First-principles data

PBE run on D019 GaFe3 finished: bulk modulus K = 166 GPa
r2SCAN run on BeB2O4 (No. 82), spin-restricted finished: bulk modulus K = 227 GPa
r2SCAN run on TlSbSe2 (No. 166) finished: bulk modulus K = 42 GPa
r2SCAN run on BeMoB (No. 109) finished: bulk modulus K = 260 GPa
r2SCAN run on Pt4BaSe6 (No. 12) finished: bulk modulus K = 40 GPa
PBE run on V6Ta2Hf (No. 74) finished: bulk modulus K = 176 GPa
r2SCAN run on Sn4PdCs (No. 140) finished: bulk modulus K = 23 GPa
r2SCAN run on Os2Re2N (No. 194) finished: bulk modulus K = 420 GPa
r²SCAN+rVV10 run on AuLiS (No. 70) finished: bulk modulus K = 46 GPa
r2SCAN run on Be3Cr (No. 194), spin-restricted finished: bulk modulus K = 161 GPa
r²SCAN+rVV10 run on AlMn3TlO8 (No. 160) finished: bulk modulus K = 67 GPa
r²SCAN+rVV10 run on ordered Ba1.5Ca0.5AuBi (No. 224), spin-restricted finished: bulk modulus K = 37 GPa
r²SCAN+rVV10 run on ReGaBeO6 (No. 4) finished: bulk modulus K = 37 GPa
r2SCAN run on LaHgCd (P6/mmm) finished: bulk modulus K = 52 GPa
r2SCAN run on In8IrSc2 (No. 123) finished: bulk modulus K = 77 GPa
r2SCAN run on W2OsB2 (Immm) finished: bulk modulus K = 356 GPa
r2SCAN run on yttrium metaborate (No. 146) finished: bulk modulus K = 181 GPa
r2SCAN run on Zn2Sr2NaN3 (No. 139) finished: bulk modulus K = 67 GPa
r²SCAN+rVV10 run on dithorium oxide phosphate (No. 64) finished: bulk modulus K = 135 GPa
r2SCAN run on Pt3KB2 (No. 191) finished: bulk modulus K = 175 GPa
PBE run on AlCuMg2Ge2 (No. 115) finished: bulk modulus K = 68 GPa
r2SCAN run on B2 ScAl (Pm-3m) finished: bulk modulus K = 82 GPa
r²SCAN+rVV10 run on Pb4AuRb3 (No. 59) finished: bulk modulus K = 16 GPa
r²SCAN+rVV10 run on HgAgCsO2 (No. 15), spin-restricted finished: bulk modulus K = 33 GPa
r²SCAN+rVV10 run on Ce2CN4 (No. 164) finished: bulk modulus K = 126 GPa
r²SCAN+rVV10 run on Sn2IF3 (Cmcm) finished: bulk modulus K = 25 GPa
r2SCAN run on SrAgI (No. 62) finished: bulk modulus K = 28 GPa
r²SCAN+U run on MnCrO4H (No. 6) finished: bulk modulus K = 194 GPa
r²SCAN+rVV10 run on foordite tin niobate finished: bulk modulus K = 114 GPa
r2SCAN run on Y3Mg3Al2Si (P-62m) finished: bulk modulus K = 63 GPa
r²SCAN+rVV10 run on BiRhTe (P213) finished: bulk modulus K = 108 GPa
r2SCAN run on CuZrB (No. 63) finished: bulk modulus K = 173 GPa